Simulation summary

freestanding (011)-oriented HfO2 thin film 8 cation layers thick, cut from the ferroelectric orthorhombic Pca2_1 phase, polarization axis c, -3% applied biaxial strain, adsorbate-free | r²SCAN+rVV10 (remark: not checked against measurements; it may have no barrier to the lower form; only metastable) | ⟨dM–O⟩ for μ_2-O at the positive polar surface 2.00 Å | average q_Bader of O bound to 2 cations (P+ face) -1.28 e | ⟨dM–O⟩ for μ_3-O at the positive polar surface 2.13 Å | average q_Bader of O bound to 3 cations (P+ face) -1.33 e
diamond cubic silicon (#227), (Fe_{i} + In_{Si}) complex, charge 0, spin 3/2, about C2v symmetry, nucleus: Si with 4 Si at 2.34 to 2.36 Å, 4.57 Å from the atom with the most spin, mean of 4 alike | PBEsol on HSE06 geometries | net spin within the atom's Voronoi cell 0.017 electrons
MgO (Fm-3m), interstitial P, charge +3, no free-carrier scattering | r²SCAN + T-matrix and Boltzmann transport (remark: this method missed its lab check on dopants that give free carriers; the defect's scattering is probably a little low) | defect concentration nd that lowers κL by 10% at 300 K 1.1e+19 cm^-3 | defect concentration nd that lowers κL by 50% at 300 K 1.4e+20 cm^-3
a-In-Zn-O (cation ratio In:Zn = 1:5), Zn atom (neighbours O at 1.93, 1.99, 2.00 and 2.04 Å; H at 1.82 Å; nearest metal Zn at 2.86 Å; 1.82 Å from the defect) at interstitial H (charge 0; as H on metal; nearest metals Zn at 1.7 Å, Zn at 1.8 Å, Zn at 2.1 Å, Zn at 3.0 Å and Zn at 3.1 Å) | LAK on r²SCAN geometries (remark: a learned potential made the glass; the structure isn't a minimum in HSE06; this form is never the stable one in HSE06) | s-like net spin within the atom's PAW radius -0.010 electrons | on-site p spin magnetisation within the PAW radius -0.007 electrons | d-projected spin population within the atomic PAW sphere 0.078 electrons
fourth transition state in the aqueous cleavage of the Ge-N bond of Ge(OH)3-NHGe(OH)3 (a cluster model of the oxidised surface of a nitride of Ge) by OH⁻, 3 further explicit waters, etchant at 1 mol/L, associative path; at this point: Ge-N breaks | B3LYP-D4/C-PCM | Ge–N distance to the leaving group 2.560 Å | absolute value of the imaginary frequency 68 cm^-1
gas-phase dissociative electron attachment e⁻ + GaCl2(NHtBu) → GaCl(NHtBu) + Cl⁻ | PBE0-D3(BJ)//ωB97X-D3(BJ) (remark: not checked against measurements) | thermodynamic energy threshold E_thr at 0 K 0.75 eV
Al(CH3)Br2* fragmentation step giving AlBr2* + CH3* on an Mo(110) slab | harmonic transition-state theory on rev-vdW-DF2 (remark: this method missed its lab check on barriers; a lower path, on which other bonds change too, may exist; only an estimate, as no saddle converged; a reactant or product has no intact minimum) | log10 of the site-normalized backward rate constant in s⁻¹ at unit coverages, 300 °C -10.2
gas-phase dissociative ionization e⁻ + InH(OiPr) → In(OiPr)⁺ + H + 2 e⁻ | CCSD(T)//ωB97X-D3(BJ) (remark: not checked against measurements) | thermodynamic energy threshold E_thr at 0 K 9.15 eV
aqueous Si–Si bond cleavage in SiH2(SiH3)-SiH3 (a cluster model of silicon) by H2O with the assistance of NH3, 3 extra explicit H2O, [etchant] = 1 M, associative pathway | ωB97M-V/SMD//B3LYP-D4 (remark: this method missed its lab check) | electronic part (gas phase) of the Gibbs activation barrier at 25 °C 68.4 kJ/mol | continuum solvation contribution to ΔG‡ at 25 °C -44.5 kJ/mol | ΔZPE‡ at 25 °C 8.2 kJ/mol | thermal enthalpy contribution to ΔG‡ at 25 °C -0.7 kJ/mol | entropic barrier −TΔS‡ at 25 °C 53.7 kJ/mol
aqueous cleavage of the Si-Si bond of SiH2-SiH2 in the ring SiH2(SiH2)3 (a cluster model of amorphous silicon) by F⁻, 3 extra explicit H2O, [etchant] = 1 M, associative pathway | B3LYP-D4/C-PCM (remark: this method missed its lab check) | ΔG(lower → upper point) at T = 25 °C using the barrier-determining pair from ωB97M-V 61.9 kJ/mol
LuRu intermetallic (#221), monocrystalline with (111) top facet, current flow in the plane of that facet and normal to [10-1], zero surface specularity | r²SCAN + a Boltzmann size-effect model (remark: not checked against measurements; its bulk resistivity comes from a calculation that missed its lab check) | 295 K resistivity of a 5 nm-thick film 16.0 micro-ohm cm | 295 K resistivity of a 10 nm-thick film 11.6 micro-ohm cm | 295 K resistivity of a 20 nm-thick film 9.18 micro-ohm cm
cobalt disilicide (2 1 0) surface (#225), outer planes as cut: Si2/Co/Si2/Co at depths of 0.0/0.6/1.2/1.8 Å | RPBE//rev-vdW-DF2 (remark: not checked against measurements) | γ_surf (at mid-range chemical potentials) 1.59 J/m^2